(0001)-oriented ruthenium with 4.0 × 10¹⁴ hydrogen atoms/cm² added to its bare surface, recoil ejection of H from the surface, outermost H atom with 3 H-Ru bonds to the surface, 3.101 eV recoil along the outward surface normal, 0.76 nm² cell, 0 K, single trajectory
functional: r²SCAN molecular dynamics
perpendicular kinetic energy E$_⊥$ of H at 2.28 fs: 2.55 eV
perpendicular kinetic energy E$_⊥$ of H at 4.98 fs: 1.49 eV
perpendicular kinetic energy E$_⊥$ of H at 8.82 fs: 0.61 eV
perpendicular kinetic energy E$_⊥$ of H at 13.66 fs: 0.30 eV